Simulation summary

With SevenNet-l3i5 (machine-learned potential), we obtain for Ag3Cu2Cl5 (space group C2/m) (remark: without LO-TO splitting) a highest optical phonon frequency at Γ of 259 1/cm. With GFN1-xTB (tight binding), we obtain for rock-salt TiN (space group Fm-3m) (remark: without LO-TO splitting) a highest optical phonon frequency at Γ of 283 1/cm. Calculations on CdZnSeS (space group Pmm2) (-3% biaxial strain in the (001) plane) with DFT-PBE (remark: without LO-TO splitting) yield a highest optical phonon frequency at Γ of 269 1/cm. With DFT-PBEsol, we obtain for GaB6P7 (space group R3m) (remark: without LO-TO splitting) a highest optical phonon frequency at Γ of 793 1/cm. Calculations on In2ScAlO6 (space group P-6m2) with DFT-PBEsol (remark: without LO-TO splitting) yield a highest optical phonon frequency at Γ of 732 1/cm. With PET-MAD-S 1.6 (machine-learned potential), we obtain for HfNbN2 (space group P-6m2) (remark: without LO-TO splitting) a highest optical phonon frequency at Γ of 667 1/cm. Calculations on ordered AlSe0.75S0.25 (space group P3m1) (-0.5% biaxial strain in the (0001) plane) with PBE+D3(BJ) (remark: without LO-TO splitting) yield a highest optical phonon frequency at Γ of 475 1/cm. Calculations on lanthanum copper oxysulfide (LaCuOS) (space group P4/nmm) with DFT-PBE (remark: without LO-TO splitting) yield a highest optical phonon frequency at Γ of 450 1/cm.